Simulation summary

NiRuSi4 in R-3m by DFT-r2SCAN -> density of states within about 0.2 eV of the Fermi level 0.323 states/eV per atom
Ru2AlKO6 in Imm2, (001)-plane biaxial strain: +0.5% by WC (remark: doubtful: the average over energy may be far from the value at the Fermi level itself, and can even change the other way) -> density of states within about 0.2 eV of the Fermi level 0.611 states/eV per atom
CoPt2Ni3 in Cm, +2.4% biaxial strain in the (100) plane, other dimensions held by DFT-PBEsol -> density of states within about 0.2 eV of the Fermi level 1.359 states/eV per atom, spin polarisation near the Fermi level -70.20 %, largest spin moment on one atom 1.913 μB, energy relative to the unstrained cell 21.85 meV/atom, mean in-plane stress, positive in tension 11.30 GPa
WReSe4 in P-6m2, at 3 GPa by PBE+D3(BJ) -> density of states within about 0.2 eV of the Fermi level 0.509 states/eV per atom